clean Ru(0001) surface, band of the skeletal bend at C bonded to O, two Ru and W (mixed with the skeletal bend at C bonded to O and W; skeletal bend at W bonded to five C and four Ru; the highest in wavenumber of 3 such; one mode per cell) at the reacting site before the step W(CO)5* → W(CO)4* + CO* (earlier: W(CO)6 dissociates at its bond to CO), computational cell 1.0 nm² in area by r²SCAN+rVV10 -> fraction of the band's vibrational character from the assigned motion 29 %
gas-phase dissociative ionization e⁻ + BH(tBu)2 → B(tBu)2 + H⁺ + 2 e⁻ by r²SCAN-D4//ωB97X-D3(BJ) (remark: not checked against measurements) -> Eth (thermochemical, 0 K) 17.77 eV
interstitial H near the interface of amorphous HfO2 on amorphous SiO2, 4.0 Å into the amorphous HfO2 from interface 1, bonded to 1 O at charge +2, bonded to 3 Hf at charge -1 by HISS (remark: one site in one model; the glass itself may hold the carrier; not converged with the cell's size; the same calculation in HSE06 missed its lab check) -> +2/+1 CTL referenced to the VBM of amorphous HfO2 0.48 eV
polar orthorhombic (Pca21) HfO2 with Al on 12.5% of the cation sites and compensating vacancies on 3.12% of the O sites, (001) film at -2% biaxial strain, one quasi-random Hf28Al4O62 cell, uniform polarization reversal with the polar and spacer layers swapping roles by DFT (PBEsol) (remark: not checked against measurements; a more distorted form of the stress-free polar phase is lower) -> barrier height for polarization switching 17.0 meV per formula unit, total energy change on polarization reversal with the dopant configuration frozen -27.0 meV per formula unit, spontaneous polarization Ps (half the switched charge along c) 37.1 μC/cm2
amorphous HfO2 with a surface fluorine density of 6.7 nm⁻², C atom (bonded to H, 2 C and Ru; one of 7 alike) of intact adsorbed Ru(EtCp)2, surface concentration Γ = 0.84 nm⁻² by r²SCAN on r²SCAN+rVV10 geometries (remark: one small patch, and a learned potential made the glass; the surface is metastable, as it has a lower form) -> net Bader charge of the carbon atom in the ground state -0.16 e, Bader charge on core-ionised C, counting the hole's positive charge -1.23 e, adsorbate's uptake of Bader electrons in response to core ionisation (overstates the charge transfer) 0.09, difference between the highest and lowest initial-state C 1s shifts of like atoms 0.30 eV
(0001)-oriented α-Al2O3 with a hydroxylated surface, 15.3 bridge-bonded OH per nm², reaction O-AlEt2* + O3 → O-AlEt(OOOEt)* (oxidant's insertion; following O-H* + AlEt3 → O-AlEt2* + C2H6; the grafted Al is bonded to one O and one OH of the surface), slab model with a 1.37 nm² lateral cell by r²SCAN+rVV10 -> Al-O internuclear distance across the new bond in the optimized product structure 1.81 Å, C-O internuclear distance across the new bond in the optimized product structure 1.44 Å
gaseous Zn(NHMe)2, name: bis(methylamido)zinc by binary-encounter-Bethe (BEB) theory on Hartree-Fock orbitals with an ωB97M-V threshold (remark: this method missed its lab check) -> maximum total electron-impact ionization cross section 13.7 Å²
a free-standing (110) film of 10 cation layers cut from zinc blende (F-43m) ZnO, indexed on a 4.5 × 4.5 × 4.5 Å cell, 2×2 cell, with 3 H2O taken up on each face per 58 Å² cell by r²SCAN+rVV10 (remark: the same calculation in HSE06 missed its lab check; sensitive to the arrangement of H; the k-mesh can miss a band edge) -> bulk-referenced ionization potential (average of the two surfaces) 4.80 eV
substitutional F on the O site in amorphous In-Ga-O (In:Ga = 3:1), on O site, pre-defect bond distances 1.85 Å to Ga and 2.17/2.31/2.32 Å to In by hybrid DFT (HSE06) (remark: a learned potential made the glass; not checked against measurements; one site in one model) -> Fermi level, counted upwards from the conduction band minimum, at which the ion takes two electrons and parts into a neutral O vacancy and a distant ion (charge +1) 0.92 eV
gaseous VOBr, name: bromooxovanadium by G0W0@ωB97X-D3(BJ)//ωB97X-D3(BJ) (remark: not checked against measurements) -> ionisation energy of occupied level 7, counted from the highest, degenerate levels grouped 12.9 eV, ionisation energy of occupied level 8, counted from the highest, degenerate levels grouped 13.3 eV, ionisation energy of occupied level 9, counted from the highest, degenerate levels grouped 23.0 eV, ionisation energy of occupied level 10, counted from the highest, degenerate levels grouped 28.1 eV
bixbyite yttrium sesquioxide, Hf_Y center, Y site, CN = 6 (O), d_avg = 2.28 Å, M = 1 μB (q = 0), 0 μB (q = -1), metastable at q = 0 by DD-r²SCAN (remark: a lower electronic state was found; such values missed their lab check) -> E_rel (q = 0, from the q = -1 geometry) 1.30 eV, Huang–Rhys factor for lattice relaxation after the charge-state change -1 → 0, evaluated in charge state 0 44, effective phonon energy ħΩ in charge state 0, along the 0/-1 configuration coordinate 25 meV, E_rel (q = -1, from the q = 0 geometry) 1.03 eV, Huang–Rhys factor for lattice relaxation after the charge-state change 0 → -1, evaluated in charge state -1 42, effective phonon energy ħΩ in charge state -1, along the 0/-1 configuration coordinate 19 meV
C (Fd-3m), Ti on C's site, charge -1, 1 unpaired electron, no free-carrier scattering, 1e20 defects/cm³ by r²SCAN + T-matrix and Boltzmann transport (remark: this method missed its lab check on dopants that give free carriers; leaves out scattering by the defect's spin or reorientation; rough, as its electronic state depends on the k-points) -> mean defect-induced phonon scattering rate at 4 THz 7.5 ns⁻¹, mean defect-induced phonon scattering rate at 6 THz 340 ns⁻¹, mean defect-induced phonon scattering rate at 8 THz 65 ns⁻¹, mean defect-induced phonon scattering rate at 12 THz 110 ns⁻¹, mean defect-induced phonon scattering rate at 16 THz 210 ns⁻¹, mean defect-induced phonon scattering rate at 24 THz 120 ns⁻¹
monoclinic gallium sesquioxide, F_O-In_Ga, defect charge +1, 6-fold Ga site (Ga–O 1.94–2.07 Å) and 3-fold O site (O–Ga 1.84–1.94 Å) by DFT (r2SCAN) (remark: such values missed their lab check, which had only other elements) -> initial-state ΔBE(Ga 2p) vs. defect-free crystal (single atom at r = 2.5 Å from defect center) 0.75 eV, initial-state ΔBE(Ga 2p) vs. defect-free crystal (single atom at r = 2.7 Å from defect center) 0.98 eV
amorphous In-Ga-Zn-O (In:Ga:Zn = 3:1:1), O atom (bonded to 1 In, 1 Ga and 1 Zn; 2.40 Å from the defect) at an O vacancy (charge +2; the missing O was bonded to 2 In and 1 Ga; nearest metals Ga at 2.1 Å, In at 2.2 Å, In at 2.3 Å, In at 3.1 Å and Zn at 3.4 Å) by DFT (r2SCAN) (remark: such values missed their lab check; a learned potential made the glass) -> NQCC C_Q for ¹⁷O 5.47 MHz, EFG asymmetry parameter η 0.07
Si0.5Ge0.5 grown pseudomorphically on Si(001), Ge atom (bonded to 3 Si at 2.37 to 2.41 Å and 1 Ge at 2.44 Å; 3.8 Å from the defect's centre; 4.9 Å into the Si0.5Ge0.5 from the interface) at a Ge vacancy (charge -1; spin moment 1 μB; 2.1 Å into the Si0.5Ge0.5 from the interface) in a stack by PBEsol ΔSCF on HSE06 geometries (remark: atoms' shifts narrowly missed their lab check; one small model of the interface) -> initial-state (IS) core-level shift ΔEIS of Ge 2p, with the mean binding energy inside the defect-free Si0.5Ge0.5 taken as zero -0.26 eV, final-state contribution to the Ge 2p binding-energy shift relative to the mean line inside defect-free Si0.5Ge0.5 -0.04 eV
ionization equilibrium [Y(C3H2O4)(H2O)5]⁺ ⇌ H⁺ + [Y(C3H2O4)(OH)(H2O)4] in aqueous media, ligand, in any protonation state: malonate by PBE0-D3(BJ)/SMD//B3LYP-D4 with no outer waters and a literature proton hydration energy (remark: the same calculation in ωB97M-V/SMD missed its lab check; the method's mean absolute error on like measurements is 4.1 log units) -> dissociation constant (pKa, 25 °C) 11.2